Calculated properties

Q: What does r²SCAN ΔSCF on r²SCAN+rVV10 geometries give for a C atom (bonded to 3 H and C; one of 6 alike) of intact adsorbed W(NtBu)2(NMe2)2 on bare (010) surface of NiSi (space group Pnma, b < a and b < c) (adsorbate coverage of 0.44 per nm²) (remark: its lab check passed, but had no case like this; the thin slab distorts; the surface is metastable, as it has a lower form; partly dissociated, with a bond stretched by over 18%; a charge-transfer final state, so the main line may lie higher)?
A: The core-level C 1s binding energy (from the Fermi level, calibrated to one measured line) is 285.13 eV.

Task: estimate the PBEsol ΔSCF on r²SCAN+rVV10 geometries result for a Si atom (in C3H9Si; bonded to 3 C, and to O of the surface) of the adsorbed product of the step SiMe3(NMe2) → SiMe3* + NMe2* on W(110) with one threefold-site O atom per two top-layer W atoms (2×1 periodicity) (adsorbate coverage of 0.88 per nm²) (remark: not checked against measurements; the product may have lower forms).
Answer: core-level Si 2p3/2 binding-energy shift (relative to Si bonded to N and 3 C in gaseous SiMe3(NMe2), after adding the adsorbate-free surface's work function) 0.41 eV

Q: What does LDA give for Al/Ta co-doped tetragonal ZrO₂ (P42/nmc) with 6.25% Al and 6.25% Ta on the cation sites (on a (001) polar-phase template at -2% epitaxial strain, in its own energetically favored orientation, one Zr₂₈Al₂Ta₂O₆₄ quasirandom configuration) (remark: the same calculation in r2SCAN+rVV10 missed its lab check)?
A: The energy relative to the polar Pca21 film is -7.2 meV per formula unit.

Q: What does r²SCAN+rVV10 give for the band of the bend of OH bonded to two Al and Ru (the 3rd highest in wavenumber of 3 such; 2 modes per cell) at the reacting site after the step O-H* + Ru(EtCp)2 → O-Ru(EtCp)* + EtCpH on surface-hydroxylated α-Al₂O₃(0001) with bridge-bonded OH at an areal density of 15.3 nm⁻² (cell area 1.4 nm²) (remark: not checked against measurements; the product may have lower forms)?
A: The infrared intensity (per cell, field normal to the surface) is 29 km/mol.

Q: What does PBEsol ΔSCF on r²SCAN+rVV10 geometries give for an O atom (in C4H12NO3Si; bonded to H and O; accepting an H bond from O, donating an H bond to O) of the adsorbed product of the step O-SiH2(NHtBu)* + O3 → O-SiH(NHtBu)(OOOH)* (earlier: SiH2(NHtBu)2 binds at O-H and loses NHtBu as tBuNH2) on (101) surface of α-cristobalite SiO₂ with a single-silanol density of 4.9 nm⁻² (adsorbate coverage of 0.61 per nm²) (remark: not checked against measurements; the product may have lower forms; less sure, as electrons probably drifted into a level that the hole pulls down)?
A: The core-level O 1s binding-energy shift (relative to O bonded to O in gaseous O3) is -2.35 eV.

Task: estimate the result of a mean-field microkinetic model on optB88-vdW//rev-vdW-DF2 (worse than guessing on published processes) for the RuF₅/AlH₃(N(CH₃)₃) thermal ALD process for RuAl on Al-terminated RuAl(100) (doses: 10 Pa for 2 s then 100 Pa for 10 s, with 5 s purges) (remark: this model missed its lab check; some by-products' volatility is assumed; saturation is unsure, as dense layers rebuild the surface; no growth of RuAl, with solid AlF3 favoured; that may be false, as this functional puts deposition too far uphill; the co-reactant alone keeps depositing its own metal).
Answer: net Al growth per cycle (200 °C) 0.00 atoms/nm², net Ru growth per cycle (200 °C) 0.00 atoms/nm², net Al growth per cycle (300 °C) -0.056 atoms/nm² and net Ru growth per cycle (300 °C) 0.00 atoms/nm²

Q: What does r²SCAN+rVV10 give for the band of the symmetric Zr-O stretch of OH bonded to Hf and two Zr (one mode per cell) at the reacting site after the step O-H* + HfCl4 → O-HfCl3* + HCl on hydroxylated m-ZrO₂(001) (7.5 μ-OH per nm²) (cell area 1.1 nm²) (remark: not checked against measurements; the product may have lower forms; less sure, as it couples to atoms that were held)?
A: The infrared intensity (per cell, field normal to the surface) is 9.6 km/mol.

Q: What does transition-state theory with Eckart tunneling on PBE0-D3(BJ)//ωB97X-D3(BJ) give for the gas-phase insertion reaction of SiHCl with GeH₄ giving GeH₃SiH₂Cl (remark: the same calculation in ωB97M-V missed its lab check on rates; a lower saddle may exist; may be far slower at low pressure)?
A: The log10 of the rate constant in cm³ molecule⁻¹ s⁻¹ (100 °C, high-pressure limit) is -11.6, the log10 of the rate constant in cm³ molecule⁻¹ s⁻¹ (200 °C, high-pressure limit) is -11.9, the log10 of the rate constant in cm³ molecule⁻¹ s⁻¹ (300 °C, high-pressure limit) is -12.0 and the log10 of the rate constant in cm³ molecule⁻¹ s⁻¹ (400 °C, high-pressure limit) is -12.0.